crystal & system & method & remark & binding energy of occupied level 7 (counted from the highest, with levels of like energy grouped) [eV] & binding energy of occupied level 8 (counted from the highest, with levels of like energy grouped) [eV] & binding energy of occupied level 9 (counted from the highest, with levels of like energy grouped) [eV] & binding energy of occupied level 10 (counted from the highest, with levels of like energy grouped) [eV] & binding energy of occupied level 11 (counted from the highest, with levels of like energy grouped) [eV] & binding energy of occupied level 12 (counted from the highest, with levels of like energy grouped) [eV] \\
\hline
gaseous RhHCl2 & name: dichlorohydridorhodium & G0W0@ωB97X-D3(BJ)//ωB97X-D3(BJ) & not checked against measurements; a ground state's spin is unsure & 12.3 & 12.3 & 12.5 & 12.5 & 12.9 & 14.0 \\